orthorhombic ScMnPb (Pnma) / PET-OMat-S (machine-learned potential) (remark: without LO-TO splitting) / highest zone-center phonon frequency 194 cm-1
rhombohedral LiYTi2O6 (R3), +1% strain applied along the [11-20] axis / DFT (PBEsol) (remark: doubtful) / hole mass (harmonic mean over directions) 6.823 m_e